Simulation summary

According to Boltzmann equation in r2SCAN+rVV10, WCuAgTe₄ [I222] (temperature: 300) has a BTE-calculated mean phonon thermal conductivity κ_ph at 300 K using the r²SCAN functional of 2.09 W/(m·K), a κ_lat along the lowest-conductivity axis (T = 300 K, BTE, r²SCAN) of 0.86 W/(m·K), a lattice thermal conductivity anisotropy ratio κ_max/κ_min at 300 K (BTE, r2SCAN) of 3.42, a mean ratio of phonon line width to phonon frequency at 300 K (DFT-BTE, r2SCAN) of 1.56 % and a ratio of coherence conductivity κ_c to total lattice thermal conductivity κ_L at 300 K (BTE with the r2SCAN functional) of 1.77 %.

At the Boltzmann equation in r2SCAN level, AuCuAgY₃Te₆ [P3] (temperature: 300) shows a BTE-calculated mean phonon thermal conductivity κ_ph at 300 K using the r²SCAN functional of 0.56 W/(m·K), a κ_lat along the lowest-conductivity axis (T = 300 K, BTE, r²SCAN) of 0.44 W/(m·K), a lattice thermal conductivity anisotropy ratio κ_max/κ_min at 300 K (BTE, r2SCAN) of 1.40, a mean ratio of phonon line width to phonon frequency at 300 K (DFT-BTE, r2SCAN) of 7.67 % and a ratio of coherence conductivity κ_c to total lattice thermal conductivity κ_L at 300 K (BTE with the r2SCAN functional) of 31.39 %.

According to Boltzmann equation in r2SCAN, Pt₃Mg₂O₈ [P6₃mc] (temperature: 300) has a BTE-calculated mean phonon thermal conductivity κ_ph at 300 K using the r²SCAN functional of 18.18 W/(m·K), a r2SCAN phonon thermal conductivity κ_ph in the direction of poorest heat conduction at 300 K of 7.30 W/(m·K), a lattice thermal conductivity anisotropy ratio κ_max/κ_min at 300 K (BTE, r2SCAN) of 3.21, a mean ratio of phonon line width to phonon frequency at 300 K (DFT-BTE, r2SCAN) of 0.91 % and a ratio of coherence conductivity κ_c to total lattice thermal conductivity κ_L at 300 K (BTE with the r2SCAN functional) of 1.81 %.

At the Boltzmann equation in r2SCAN+rVV10 level, AuAgAs₂Te₂ [Cc] (temperature: 300) shows a BTE-calculated mean phonon thermal conductivity κ_ph at 300 K using the r²SCAN functional of 1.84 W/(m·K), a κ_lat along the lowest-conductivity axis (T = 300 K, BTE, r²SCAN) of 1.21 W/(m·K), a lattice thermal conductivity anisotropy ratio κ_max/κ_min at 300 K (BTE, r2SCAN) of 1.95, a mean ratio of phonon line width to phonon frequency at 300 K (DFT-BTE, r2SCAN) of 1.60 % and a ratio of coherence conductivity κ_c to total lattice thermal conductivity κ_L at 300 K (BTE with the r2SCAN functional) of 3.54 %.

At the Boltzmann equation in r2SCAN+rVV10 level, SnCu₂BaTe₄ [P3₁21] (temperature: 300) shows a BTE-calculated mean phonon thermal conductivity κ_ph at 300 K using the r²SCAN functional of 0.72 W/(m·K), a κ_lat along the lowest-conductivity axis (T = 300 K, BTE, r²SCAN) of 0.70 W/(m·K), a lattice thermal conductivity anisotropy ratio κ_max/κ_min at 300 K (BTE, r2SCAN) of 1.09, a mean ratio of phonon line width to phonon frequency at 300 K (DFT-BTE, r2SCAN) of 3.62 % and a ratio of coherence conductivity κ_c to total lattice thermal conductivity κ_L at 300 K (BTE with the r2SCAN functional) of 22.85 %.

At the Boltzmann equation in r2SCAN level, Sc₂Lu₂C₃ [I2₁3] (temperature: 300) shows a BTE-calculated mean phonon thermal conductivity κ_ph at 300 K using the r²SCAN functional of 5.30 W/(m·K), a κ_lat along the lowest-conductivity axis (T = 300 K, BTE, r²SCAN) of 5.30 W/(m·K), a lattice thermal conductivity anisotropy ratio κ_max/κ_min at 300 K (BTE, r2SCAN) of 1.00, a mean ratio of phonon line width to phonon frequency at 300 K (DFT-BTE, r2SCAN) of 1.59 % and a ratio of coherence conductivity κ_c to total lattice thermal conductivity κ_L at 300 K (BTE with the r2SCAN functional) of 6.59 %.

According to Boltzmann equation in r2SCAN, Mg₆LuKS₈ [R3̄m] (temperature: 300) has a BTE-calculated mean phonon thermal conductivity κ_ph at 300 K using the r²SCAN functional of 9.60 W/(m·K), a r2SCAN phonon thermal conductivity κ_ph in the direction of poorest heat conduction at 300 K of 2.60 W/(m·K), a κ_ph anisotropy (most conductive over least conductive direction) at T = 300 K in r2SCAN of 5, a mean relative phonon linewidth at 300 K (r2SCAN) of 0.9 % and a ratio of coherence conductivity κ_c to total lattice thermal conductivity κ_L at 300 K (BTE with the r2SCAN functional) of 1.69 %.

At the Boltzmann equation in r2SCAN level, Al₂MgSiN₄ [Pmn2₁] (temperature: 300) shows a BTE-calculated mean phonon thermal conductivity κ_ph at 300 K using the r²SCAN functional of 101.88 W/(m·K), a r2SCAN phonon thermal conductivity κ_ph in the direction of poorest heat conduction at 300 K of 98.4 W/(m·K), a lattice thermal conductivity anisotropy ratio κ_max/κ_min at 300 K (BTE, r2SCAN) of 1.08, a mean ratio of phonon line width to phonon frequency at 300 K (DFT-BTE, r2SCAN) of 0.30 % and a ratio of coherence conductivity κ_c to total lattice thermal conductivity κ_L at 300 K (BTE with the r2SCAN functional) of 0.00 %.